Formula	Space group	Theory	Remark	Mixing energy relative to Nb₄Pd and Zr₄Pd in the Fmmm structure [meV/atom]
Zr-Nb-Pd compound Zr₅Nb₃Pd₂	Amm2	PBEsol	doubtful: the cell and its end members may not have kept one structure	101.6